First-principles data

Task: estimate the DFT-r2SCAN result for the (101̄1) surface of Mg₁₃TlTe₇Se₇ (#146) (remark: may be polar).
Answer: surface energy 0.44 J/m2

Task: estimate the HSE06+D3 result for GaCdAgTe₃ (#8).
Answer: volume 30.7 Å³/atom